## β-vanadium pentoxide in P2$_1$/m, 2D slab, 2 layers
PBE+D3(BJ) results
mean nearest-neighbour distance: 1.698 angstrom
out-of-plane distance between the outermost atoms: 14.37 angstrom
average layer spacing d$_{avg}$: 7.303 angstrom

## C49-titanium disilicide(001) surface, 3.6 Å film
DFT-PBEsol results
surface energy σ: 1.96 J/m2